Simulation summary

formula, case, theory, remark, result
hydroxylated (0001) surface of α-Al₂O₃ with a bridging OH density of 15.3 nm⁻², "C atom (bonded to 3 H and C; one of 8 alike) of intact adsorbed Hf(OiPr)4, coverage 0.73 per nm²", r2SCAN ΔSCF on r2SCAN+rVV10 geometries, not checked against measurements, core-level C 1s binding-energy shift (relative to C bonded to 3 H and C in gaseous Hf(OiPr)4) -0.84 eV; initial-state part of the C 1s shift (relative to C bonded to 3 H and C in gaseous Hf(OiPr)4) -0.02 eV; final-state (screening) part of the C 1s shift (relative to C bonded to 3 H and C in gaseous Hf(OiPr)4) -0.82 eV
pristine Rh(111), "C atom (bonded to H and 2 C, and to Rh of the surface; one of 3 alike) of intact adsorbed pyridine, coverage 1.01 per nm²", r2SCAN ΔSCF on r2SCAN+rVV10 geometries, not checked against measurements, "core-level C 1s binding-energy shift (relative to C bonded to H and 2 C in gaseous pyridine, 1.39 and 1.39 Å from its heavy neighbours, after adding the adsorbate-free surface's work function) -1.40 eV; initial-state part of the C 1s shift (relative to C bonded to H and 2 C in gaseous pyridine, 1.39 and 1.39 Å from its heavy neighbours, after adding the adsorbate-free surface's work function) 1.55 eV; final-state (screening) part of the C 1s shift (relative to C bonded to H and 2 C in gaseous pyridine, 1.39 and 1.39 Å from its heavy neighbours, after adding the adsorbate-free surface's work function) -2.95 eV"
α-cristobalite SiO2(101) with 4.9 single silanols per nm², "C atom (in C4H11N2, which has no bond to the surface; bonded to 3 H and C) of reacted N,N'-dimethylacetamidine (turned into C4H11N2 (with H from the slab, with no bond to the surface)), coverage 0.61 per nm²", HSE06 ΔSCF on r2SCAN+rVV10 geometries, not checked against measurements; other products may be lower, core-level C 1s binding-energy shift (relative to C bonded to 3 H and C in gaseous HMe-amd) 0.76 eV
SiO₂/4H-SiC stack with (0001) and (000-1) interfaces (model 3), C atom (bonded to 4 Si at 1.90 to 1.96 Å; 1.9 Å from the defect's centre; 1.2 Å into the 4H-SiC from the interface at the Si face (0001) of 4H-SiC) at a Si dangling bond (backed by three C) (charge 0; spin moment 1 μB; 0.7 Å into the 4H-SiC from the interface at the Si face (0001) of 4H-SiC) in a stack, HSE06 ΔSCF, atoms' shifts narrowly missed their lab check; one small model of the interface; the mean of any spin-split line, C 1s BE shift vs. the same atom without the defect 0.03 eV
"dimerized Si(100) (2×1) with a monolayer of Cl, one on each dimer atom", "C atom (in C4H10Ga; bonded to 2 H, C and Ga; one of 2 alike) of reacted GaEt3 (split into C4H10ClGa (with Cl from the slab, with no bond to the surface) and C2H5 (on Si)), coverage 0.85 per nm²", PBEsol ΔSCF on r2SCAN+rVV10 geometries, not checked against measurements; other products may be lower, "core-level C 1s binding-energy shift (relative to C bonded to 2 H, C and Ga in gaseous GaEt3) -0.69 eV"
pristine Ir(111), "C atom (in C5H5; bonded to H and 2 C, and to Ir of the surface; C-C 1.43 to 1.49 Å, C-surface Ir 2.18 Å; one of 4 alike) of the adsorbed product of the step RuCp2 → Ru(C5H5)* + C5H5*, coverage 0.98 per nm²", r2SCAN ΔSCF on r2SCAN+rVV10 geometries, not checked against measurements; the product may have lower forms, "C 1s CLS (reference: C bonded to H, 2 C and Ru in RuCp2 gas, adsorbate-free surface WF added) -0.21 eV; initial-state part of the C 1s shift (relative to C bonded to H, 2 C and Ru in gaseous RuCp2, after adding the adsorbate-free surface's work function) 2.23 eV; final-state (screening) part of the C 1s shift (relative to C bonded to H, 2 C and Ru in gaseous RuCp2, after adding the adsorbate-free surface's work function) -2.44 eV"
"OH-terminated m-HfO₂(-111) (terminal OH: 2.3 nm⁻², bridging OH: 2.3 nm⁻²)", "C atom (bonded to 2 H, O and C) of intact adsorbed EtOH, coverage 0.76 per nm²", HSE06 ΔSCF on r2SCAN+rVV10 geometries, not checked against measurements, "core-level C 1s binding-energy shift (relative to C bonded to 2 H, O and C in gaseous EtOH) -0.80 eV"
clean NiAl(110), "C atom (bonded to O and 2 C, and to Ni of the surface; one of 2 alike) of intact adsorbed hexafluoroacetylacetone (enol), coverage 1.08 per nm²", r2SCAN ΔSCF on r2SCAN+rVV10 geometries, not checked against measurements, "core-level C 1s binding-energy shift (relative to C bonded to O and 2 C in gaseous Hhfac, 1.31, 1.36 and 1.52 Å from its heavy neighbours, after adding the adsorbate-free surface's work function) -3.64 eV; initial-state part of the C 1s shift (relative to C bonded to O and 2 C in gaseous Hhfac, 1.31, 1.36 and 1.52 Å from its heavy neighbours, after adding the adsorbate-free surface's work function) -0.77 eV; final-state (screening) part of the C 1s shift (relative to C bonded to O and 2 C in gaseous Hhfac, 1.31, 1.36 and 1.52 Å from its heavy neighbours, after adding the adsorbate-free surface's work function) -2.87 eV"
clean RuAl(110), "C atom (in C8H12Pt; bonded to H and 2 C, and to Ru of the surface; C-C 1.46 to 1.47 Å, C-surface Ru 2.16 Å) of reacted Pt(MeCp)Me3 (split into C8H12Pt (on Al and Ru), CH3 (on Al and Ru) and H (on Ru)), coverage 1.00 per nm²", RPBE ΔSCF on r2SCAN+rVV10 geometries, not checked against measurements; other products may be lower, "core-level C 1s binding-energy shift (relative to C bonded to H, 2 C and Pt in gaseous Pt(MeCp)Me3, 1.43, 1.43 and 2.33 Å from its heavy neighbours, after adding the adsorbate-free surface's work function) -0.90 eV"
Ru(0001) with one hcp-bound O atom per four top-layer Ru atoms (2×2 periodicity), "C atom (in CH3O3S; bonded to 3 H and S) of reacted MeSO3H (split into CH3O3S (on Ru) and H (on O)), coverage 0.99 per nm²", RPBE ΔSCF on r2SCAN+rVV10 geometries, not checked against measurements; other products may be lower; the hole is probably overscreened in this small cell, "core-level C 1s binding-energy shift (relative to C bonded to 3 H and S in gaseous MeSO3H, after adding the adsorbate-free surface's work function) -0.58 eV"
pristine Mo(110), "C atom (bonded to H and 2 C, and to Mo of the surface; C-C 1.44 to 1.47 Å, C-surface Mo 2.46 Å) of intact adsorbed thiophene, coverage 0.89 per nm²", PBEsol ΔSCF on r2SCAN+rVV10 geometries, "not checked against measurements; at best metastable, as a reacted form is lower", "core-level C 1s binding-energy shift (relative to C bonded to H and 2 C in gaseous thiophene, after adding the adsorbate-free surface's work function) -1.06 eV"
pristine NiSi(010) in the Pnma setting with b as the smallest lattice parameter, "C atom (in C2H5; bonded to 2 H and C, and to Si of the surface; one of 2 alike) of reacted GaEt3 (split into C2H5Ga (on Ni) and 2 × C2H5 (on Si)), coverage 0.89 per nm²", PBEsol ΔSCF on r2SCAN+rVV10 geometries, "not checked against measurements; the thin slab distorts; the surface is metastable, as it has a lower form; other products may be lower", "core-level C 1s binding-energy shift (relative to C bonded to 2 H, C and Ga in gaseous GaEt3, after adding the adsorbate-free surface's work function) -1.05 eV"
clean rutile TiO₂(110) surface, "C atom (in C6H18HfN3; bonded to 3 H and N; one of 6 alike) of the adsorbed product of the step Hf(NMe2)4 → Hf(NMe2)3* + NMe2*, coverage 0.87 per nm²", PBEsol ΔSCF on r2SCAN+rVV10 geometries, not checked against measurements; the product may have lower forms, C 1s binding energy shift relative to C bonded to 3 H and one N in gas-phase TDMAH -0.16 eV
clean TiN(100), "C atom (in C5H9O2; bonded to 2 O and C) of reacted tBuCOOH (split into C5H9O2 (on Ti) and H (on Ti)), coverage 0.86 per nm²", RPBE ΔSCF on r2SCAN+rVV10 geometries, not checked against measurements; other products may be lower, "core-level C 1s binding-energy shift (relative to C bonded to 2 O and C in gaseous tBuCOOH, after adding the adsorbate-free surface's work function) -4.43 eV"
pristine W(110), "C atom (bonded to 2 C and N, and to W of the surface) of intact adsorbed aniline, coverage 0.88 per nm²", PBEsol ΔSCF on r2SCAN+rVV10 geometries, not checked against measurements, "core-level C 1s binding-energy shift (relative to C bonded to N and 2 C in gaseous aniline, after adding the adsorbate-free surface's work function) -0.56 eV"
pristine Cu(111), "C atom (in C4FeO4; bonded to O and Fe; one of 2 alike) of reacted Fe(CO)5 (split into C4FeO4 (on Cu) and CO (on Cu)), coverage 1.14 per nm²", RPBE ΔSCF on r2SCAN+rVV10 geometries, not checked against measurements; other products may be lower, "core-level C 1s binding-energy shift (relative to C bonded to O and Fe in gaseous Fe(CO)5, the mean over its unlike such atoms, after adding the adsorbate-free surface's work function) -3.13 eV"
hydroxylated w-ZnO(0001) with a bridging OH coverage of 5.6 nm⁻², "C atom (in CH3; bonded to 3 H, and to Zn of the surface) of reacted GaMe3 (split into C2H6Ga (on O) and CH3 (on Zn)), coverage 0.92 per nm²", r2SCAN ΔSCF on r2SCAN+rVV10 geometries, not checked against measurements; the slab has an unscreened polarization field; other products may be lower, C 1s BE shift relative to C coordinated to 3 H and one Ga in trimethylgallium (TMG) vapor -3.05 eV; initial-state part of the C 1s shift (relative to C bonded to 3 H and Ga in gaseous GaMe3) -1.44 eV; final-state (screening) part of the C 1s shift (relative to C bonded to 3 H and Ga in gaseous GaMe3) -1.61 eV